First-principles data

PET-OMat-S (machine-learned potential) predicts that NaLi2As (R3m) has a G_VRH of 16.11 GPa, an aggregate Young's modulus Y (VRH) of 38.78 GPa, an elastic stiffness coefficient c11 of 72.41 GPa, an elastic stiffness coefficient c12 of 12.88 GPa, an elastic stiffness coefficient c13 of 2.41 GPa and an elastic stiffness coefficient c33 of 33.29 GPa.